Computed values

N$_{3}$S$_{5}$HO$_{4}$ (P1) was studied in r2SCAN+D4, where its theoretical VBM–CBM gap equals 2.17 eV.

AlSeBr (Pnma) was studied in HSE06+D3, where its theoretical VBM–CBM gap equals 4.00 eV.

Within r2SCAN, Ag$_{5}$As$_{2}$O$_{8}$ (P$\bar{4}$) is found to have a theoretical VBM–CBM gap of 0.00 eV.

PbZn$_{4}$Li$_{5}$ (I4$_{1}$/a) was studied in r2SCAN, where its theoretical VBM–CBM gap equals 0.00 eV.

ThIn (Pnma) was studied in r2SCAN, where its theoretical VBM–CBM gap equals 0.00 eV.

Within HSE06, RbY2SbSe5 (Pm) is found to have a theoretical VBM–CBM gap of 1.88 eV.

Within PBE, VO$_{2}$ (Pca2$_{1}$) is found to have a theoretical VBM–CBM gap of 0.00 eV. Experimentally, VO2 (phase not stated) has a band gap of 0.6 eV (approximate value).

Within r2SCAN+D4, Hg2AuS2F (C2) is found to have a theoretical VBM–CBM gap of 1.87 eV.